Calculations on a Nb_{Sn} center in dolomite-type BaB2SnO6 (1 in 4) with r2SCAN yield a total spin moment ms of the cell of 0.999 μ_B and a maximum spin magnetic moment on a single atom of 0.775 μ_B.
With HSE06, we obtain for a Vac_{Ba}^× center in GaPd2Ba (Pmmn) (32-atom cell) a DOS within ~0.4 eV of EF of 0.341 states/eV per atom.
Calculations on La2Ni2Ga (C2/c) with r2SCAN yield a cell parameter a of 9.506 Å, a lattice parameter b of 5.566 Å, a lattice parameter c of 8.007 Å, a crystallographic density Dx of 7.551 g/cm³, a mean nearest-neighbour distance of 2.694 Å and a ∠(a, c) of the conventional cell of 105.1 deg.
Calculations on Co3MoSiGe3 (P1) with PET-OMat-S (machine-learned potential) yield an incompressibility of 157 GPa.
Calculations on AgInS2 (C2/m) with PBEsol yield a shear modulus (VRH average) of 11.28 GPa, an E_VRH of 31.91 GPa, a Poisson's ratio (Voigt–Reuss–Hill average) of 0.414, a longitudinal sound speed in the polycrystalline material of 3.896 km s⁻¹, a vt (polycrystal) of 1.495 km s⁻¹ and a Debye temperature from elastic constants of 176.0 K. Experiment gives AgInS2 (chalcopyrite, I-42d) a Debye temperature of 201 K.
With PBEsol, we obtain for a BiAlSr2O6(100) slab (I4/m) (8.3 Å film) (remark: doubtful: the gap is so narrow that the bands may be crossed or inverted) a theoretical VBM–CBM gap of 0.13 eV.
With PBEsol, we obtain for the (100) surface of Ba4Sr3Ca2 (C2/m) (9.0 Å film) a theoretical VBM–CBM gap of 0.00 eV.
With HSE06, we obtain for a Ge3Se2Te(010) slab (P2_1/m) (8.1 Å film) a theoretical minimum vertical band gap of 1.204 eV.
With MACE-MPA-0+D3(BJ) (machine-learned potential), we obtain for InBi2ScO6 (R3) an elastic stiffness constant C44 of 42.90 GPa and a Poisson's ratio (Voigt–Reuss–Hill average) of 0.327.
Calculations on La3Al4 (Immm) with PBEsol yield an incompressibility of 47 GPa.
Calculations on AlCa2GeAs (P2_1/m) with PBEsol yield a shear modulus (VRH average) of 25.33 GPa, an E_VRH of 65.05 GPa, a Poisson's ratio (Voigt–Reuss–Hill average) of 0.284, a longitudinal sound speed in the polycrystalline material of 4.884 km s⁻¹, a vt (polycrystal) of 2.682 km s⁻¹ and a Debye temperature from elastic constants of 308.5 K.
With HSE06, we obtain for OsCdF6 (R-3) (remark: doubtful: differences from other cells or methods may come from unequal k-meshes, smearings or other settings) a maximum spin magnetic moment on a single atom of 1.700 μ_B.
With r2SCAN, we obtain for NaK2I3 (Immm) a cell parameter a of 4.828 Å, a lattice parameter b of 6.941 Å and a lattice parameter c of 14.65 Å.
Calculations on an AgLuTe2(10-10) slab (P-3m1) (11.1 Å film) with PBEsol yield a theoretical minimum vertical band gap of 0.510 eV.
Calculations on an AlNiRuMg(110) slab (F-43m) (12.6 Å film) with optB86b-vdW yield a WF of 4.52 eV.
Calculations on Y4CoIrPd (P2/m) with vdW-DF-C09 (remark: doubtful: it includes the strain energy of another functional's geometry) yield a ΔHf of -0.56 eV atom⁻¹.
With PBEsol, we obtain for a Mn_{Fe} center in Al9Fe2Ba (P6/mmm) (1 in 4) a DOS within ~0.4 eV of EF of 0.590 states/eV per atom, a spin polarization near the Fermi level of -13.81 %, a total spin moment ms of the cell of 1.815 μ_B and a maximum spin magnetic moment on a single atom of 1.077 μ_B.
Calculations on Al3Pd5 (P6_3/mcm) with vdW-DF3-opt1 (remark: doubtful: the average over energy may be far from the value at the Fermi level itself, and can even change the other way) yield a DOS within ~0.4 eV of EF of 0.332 states/eV per atom.
Calculations on a Ge_{C} center (next to 4 Si) in WHfSi2C4 (P3m1) (1 in 16) with SevenNet-0 (machine-learned potential) yield a ΔE_sub of 1.46 eV.
With HSE06, we obtain for a ZrMg2O4(010) slab (C2/m) (5.0 Å film) a conduction band minimum below the vacuum level of 2.53 eV.
Calculations on Zn4TeSSe2 (Pm) with WC yield a CBM effective mass of 0.11 m_e.
Calculations on a Vac_{Se}^× center (site 4 of 5) in a sheet of Ga6Se5S (36-atom cell, from the pure elements) with GAM (remark: doubtful: it includes the strain energy of another functional's geometry) yield an E_f of 2.01 eV.
Calculations on a neutral Pb-on-Pd antisite in TiPdPb (F-43m) (24-atom cell, from the pure elements) with PET-OMat-S+D3(BJ) (machine-learned potential) yield an E_f of 3.97 eV.
Calculations on PdCs2TeO6 (P-3m1) with SevenNet-0 (machine-learned potential) (remark: without LO-TO splitting) yield a highest-frequency Γ mode without LO–TO splitting of 658 cm-1.